Simulation summary

adsorbed CH3CH(CH3)NC(C)NCH(CH3)CH3 on Co/Si-terminated CoSi2(110) by r2SCAN+rVV10//rev-vdW-DF2 (remark: the same calculation in rev-vdW-DF2 missed its lab check) -> reaction energy to form it from the gases CH4, NH3 and H2 6.85 eV
SiH3SiHSiH3 on EtCp-precovered (1.9 nm⁻²) Co/Si-terminated CoSi(100), cell cross-section 1.56 nm^2 by rev-vdW-DF2 (remark: this method missed its lab check on clean surfaces) -> formation energy relative to SiH4(g) and H2(g) -2.92 eV
Ni(CH3N(CH3)CH2CHN(CH3)CH3)Cl2 adsorbed on Ni/Si-terminated NiSi(010) (axes b < a < c) by optB88-vdW//rev-vdW-DF2 (remark: the same calculation in rev-vdW-DF2 missed its lab check; some starts fell apart, so it may be short-lived) -> formation energy referenced to solid Ni and gas-phase CH4, NH3, HCl and H2 2.25 eV
OH adsorbed on Mo(110) precovered with 1.1 PhMe per nm², cell cross-section 1.75 nm^2 by rev-vdW-DF2 (remark: this method missed its lab check on clean surfaces) -> formation energy relative to H2O(g) and H2(g) -1.36 eV
CH2CHCH on Si-terminated IrSi(011) (cell axes b < a < c) pre-covered with 15.3 Si/nm², cell cross-section 1.57 nm^2 by optB88-vdW//rev-vdW-DF2 (remark: the same calculation in rev-vdW-DF2 missed its lab check on clean surfaces; the surface itself rearranges; an adsorbed state may be short-lived; the layer is metastable) -> formation energy relative to CH4(g) and H2(g) 2.20 eV, adsorption energy difference from the bare surface (positive if weaker) -0.21 eV
interstitial O in non-crystalline In-Ga oxide of metal ratio In:Ga = 1:5, site whose q = 0 relaxed structure is a peroxide, Ga–O distances 2.00 and 2.09 Å to one O and 1.87 and 1.99 Å to its partner, n-type limit with EF at the CBM, ½O2 reservoir by HISS (remark: a learned potential made the glass; not checked against measurements, and a related check on crystals missed; a single hole may be bound too weakly; one site in one model) -> E_form, charge state -1 0.04 eV
HCO adsorbate on Rh(111) with a preadsorbed Me-amd density of 2.5 nm⁻², 1.57 nm² cell, Me-amd: N,N'-dimethylacetamidinate by rev-vdW-DF2 (remark: this method missed its lab check on clean surfaces) -> reaction energy to form it from the gases CH4, H2O and H2 1.08 eV
Rh(PF3)(ads) on (Al,Rh)-terminated RhAl(110) with P preadsorbed at 7.9 nm⁻², cell cross-section 1.01 nm^2 by rev-vdW-DF2 (remark: this method missed its lab check on clean surfaces; the surface itself rearranges; the layer rearranges into a lower form than its reference; the search may have missed a lower arrangement of the layer) -> formation energy taking Rh(s), HF(g), PH3(g) and H2(g) as the reference states -2.60 eV, adsorption energy difference from the bare surface (positive if weaker) -0.44 eV
O vacancy near the interface of a-Al2O3 on ML MoS2, 3.8 Å from interface 2 on the amorphous Al2O3 side, site bound to 3 Al, Fermi energy at the valence band edge of the MoS2 monolayer, chemical potential from molecular O2 by HISS (remark: one site in one model; not converged with the cell's size; not checked against measurements) -> E_form(q = +1) 4.11 eV
CHOH on Ru(10-15) with 2.2 TMM nm⁻² preadsorbed, 1.35 nm² cell, tmm: trimethylenemethane by optB88-vdW//rev-vdW-DF2 (remark: the same calculation in rev-vdW-DF2 missed its lab check on clean surfaces; the layer rearranges into a lower form than its reference; the layer has a lower arrangement that the search missed; the search may have missed a lower arrangement of the layer) -> reaction energy to form it from the gases CH4, H2O and H2 0.87 eV, adsorption energy difference from the bare surface (positive if weaker) 0.01 eV
Ga_As near the Al2O3/In0.5Ga0.5As(001) heterointerface on the cation-terminated face, 2.6 Å into the In0.5Ga0.5As from interface 1, the upper cation-terminated (001) face of In0.5Ga0.5As against Al2O3, at a site bonded to 2 Ga + 2 In, Fermi level at the VBM of In0.5Ga0.5As, against α-Ga and grey As by HSE06 (remark: one site in one model; includes a wider rearrangement of the stack; not converged with the cell's size; its depth differs with its charge; a hybrid's energy for a metal is a doubtful reference; not checked against measurements) -> E_form(q = +2) 0.68 eV, E_form(q = +1) 1.27 eV
N_O in amorphous Ga-Zn oxide (Ga:Zn = 1:2), mean over sites, Fermi level at the conduction band minimum, against ½N2 and ½O2 by HSE06 (remark: a learned potential made the glass; not checked against measurements, and a related check on crystals missed; a single hole may be bound too weakly) -> E_form, charge state 0 4.59 eV
AlClI3 on η2-CuAl(001) with mixed Al/Cu termination (cell axes ordered b < c < a) by r2SCAN+rVV10//rev-vdW-DF2 (remark: the same calculation in rev-vdW-DF2 missed its lab check) -> formation energy taking Al(s), HCl(g), HI(g) and H2(g) as the reference states -7.22 eV
interstitial F in amorphous In-Ga-Zn oxide (In:Ga:Zn = 1:1:2), mean over 3 sites with 2 In + 1 Zn around the defect's anion, Fermi level at the conduction band minimum, against ½F2 by HSE06 (remark: a learned potential made the glass; not checked against measurements) -> E_form, charge state -1 -3.33 eV
TaF adsorbate on the Si termination of TaSi2(10-12) with an existing SiCl adlayer (2.6 SiCl nm⁻²), cell cross-section 1.53 nm^2 by RPBE//rev-vdW-DF2 (remark: the same calculation in rev-vdW-DF2 missed its lab check on clean surfaces) -> energy of formation from Ta(s), HF(g) and H2(g) -2.04 eV, adsorption energy difference from the bare surface (positive if weaker) -0.38 eV
oxygen vacancy in amorphous Sn–Zn–O (Sn:Zn = 1:2), 7 sites averaged, 1 Sn and 2 Zn around the O site, EF at the conduction band minimum, chemical potential referenced to ½O2 by HSE06 (remark: a learned potential made the glass; not checked against measurements) -> E_form, charge state +2 2.97 eV